DFT results

r²SCAN predicts that the Tb-Co-Al compound Tb$_2$Co$_2$Al (#71) has a N_5d(E$_F$) of Tb in states/(eV·Tb atom) of 0.56, a N_3d(E$_F$) of Co in states/(eV·Co atom) of 0.73 and a N_3p(E$_F$) of Al in states/(eV·Al atom) of 0.57.
r²SCAN predicts that the Sc-Rh-Ga compound Sc$_3$RhGa$_5$ (#38) has a N_3d(E$_F$) of Sc in states/(eV·Sc atom) of 0.56, a N_4d(E$_F$) of Rh in states/(eV·Rh atom) of 0.39, a N_4s(E$_F$) of Ga in states/(eV·Ga atom) of 0.018 and a N_4p(E$_F$) of Ga in states/(eV·Ga atom) of 0.18.
r²SCAN gives lanthanum rhodium arsenide (LaRhAs) (#187) a N_5d(E$_F$) of La in states/(eV·La atom) of 0.42, a N_4f(E$_F$) of La in states/(eV·La atom) of 0.085, a N_4d(E$_F$) of Rh in states/(eV·Rh atom) of 0.82, a N_4s(E$_F$) of As in states/(eV·As atom) of 0.023 and a N_4p(E$_F$) of As in states/(eV·As atom) of 0.52.
r²SCAN gives the Ti-Co-Ga compound Ti$_6$CoGa$_2$ (#189) a N_3d(E$_F$) of Ti in states/(eV·Ti atom) of 1.21, a N_3d(E$_F$) of Co in states/(eV·Co atom) of 0.63, a N_4s(E$_F$) of Ga in states/(eV·Ga atom) of 0.015 and a N_4p(E$_F$) of Ga in states/(eV·Ga atom) of 0.22.
r2SCAN+rVV10 gives rubidium scandium protactinium sulfide (Rb$_3$Sc$_2$PaS$_6$) (#12) a N_3d(E$_F$) of Sc in states/(eV·Sc atom) of 1.25, a N_6d(E$_F$) of Pa in states/(eV·Pa atom) of 0.58, a N_5f(E$_F$) of Pa in states/(eV·Pa atom) of 1.49 and a N_3p(E$_F$) of S in states/(eV·S atom) of 0.048.
r²SCAN gives UPtAl (P-62m) a N_6d(E$_F$) of U in states/(eV·U atom) of 0.36, a N_5f(E$_F$) of U in states/(eV·U atom) of 1.02, a N_5d(E$_F$) of Pt in states/(eV·Pt atom) of 0.10 and a N_3p(E$_F$) of Al in states/(eV·Al atom) of 0.14.
r²SCAN gives YPd5Ag2 (I4/mmm) a N_4d(E$_F$) of Y in states/(eV·Y atom) of 0.32, a N_4d(E$_F$) of Pd in states/(eV·Pd atom) of 0.24 and a N_4d(E$_F$) of Ag in states/(eV·Ag atom) of 0.057.
r²SCAN gives calcium yttrium platinum phosphide (Ca$_2$YPt$_7$P$_3$) (#119) a N_3d(E$_F$) of Ca in states/(eV·Ca atom) of 0.16, a N_4d(E$_F$) of Y in states/(eV·Y atom) of 0.15, a N_5d(E$_F$) of Pt in states/(eV·Pt atom) of 0.29 and a N_3p(E$_F$) of P in states/(eV·P atom) of 0.30.